Q: What does rev-vdW-DF2 give for AlHI adsorbed on Al-terminated NiAl(100) (remark: some starts fell apart, so it may be short-lived)?
A: The net charge of the adsorbed species by Bader analysis is -0.70 e, the Δφ on adsorption at 1.0 nm² per adsorbate is 0.75 eV and the maximum harmonic vibrational wavenumber of the adsorbate is 1453 cm-1.

Task: estimate the rev-vdW-DF2 result for HCHO on I-precovered Mo(110) (6.2 I/nm²) (1.12 nm² cell).
Answer: net charge of the adsorbed species by Bader analysis -0.88 e, adsorbate-induced work function change -0.05 eV and maximum harmonic vibrational wavenumber of the adsorbate 3062 cm-1

Q: What does rev-vdW-DF2 give for Al(Me-amd)(CH3) adsorbed on Al/Ru-terminated RuAl(110) (Me-amd: N,N'-dimethylacetamidinate)?
A: The net charge of the adsorbed species by Bader analysis is 0.60 e, the Δφ on adsorption at 1.01 nm² per adsorbate is -1.06 eV and the maximum harmonic vibrational wavenumber of the adsorbate is 3051 cm-1.

Q: What does rev-vdW-DF2 give for SiH3SiH2 on Si-terminated tetragonal WSi2(112) with 16.9 preadsorbed F atoms per nm² (1.24 nm² cell) (remark: the surface itself rearranges; the layer rearranges into a lower form than its reference; may include a further rebuilding of the surface)?
A: The net charge of the adsorbed species by Bader analysis is 0.36 e, the adsorbate-induced work function change is -0.39 eV and the maximum harmonic vibrational wavenumber of the adsorbate is 2206 cm-1.

Task: estimate the rev-vdW-DF2 result for Sc(Me-amd)3 adsorbed on Al/Sc-terminated Al3Sc(111) precovered with 10.3 Sc per nm² (2.03 nm² cell, Me-amd: N,N'-dimethylacetamidinate) (remark: the surface itself rearranges).
Answer: net charge of the adsorbed species by Bader analysis -5.25 e, adsorbate-induced work function change -1.10 eV and maximum harmonic vibrational wavenumber of the adsorbate 2988 cm-1

Q: What does rev-vdW-DF2 give for atomic H adsorbed on Ru/Si-terminated CsCl-type RuSi(110) precovered with 12.3 H per nm² (0.97 nm² cell)?
A: The net charge of the adsorbed species by Bader analysis is -0.16 e, the adsorbate-induced work function change is -0.10 eV and the maximum harmonic vibrational wavenumber of the adsorbate is 1867 cm-1.

Task: estimate the rev-vdW-DF2 result for HCO adsorbed on Rh(211) with a precoverage of 2.8 CH2CHCH2 nm⁻² (1.07 nm² cell) (remark: an adsorbed state may be short-lived).
Answer: net charge of the adsorbed species by Bader analysis -0.44 e, adsorbate-induced work function change 0.06 eV and maximum harmonic vibrational wavenumber of the adsorbate 2879 cm-1

Task: estimate the rev-vdW-DF2 result for atomic Ir adsorbed on Al/Ir-terminated IrAl(110) precovered with 5.9 AlCl per nm² (1.02 nm² cell) (remark: an adsorbed state may be short-lived).
Answer: net charge of the adsorbed species by Bader analysis -2.35 e, adsorbate-induced work function change -0.03 eV and maximum harmonic vibrational wavenumber of the adsorbate 138 cm-1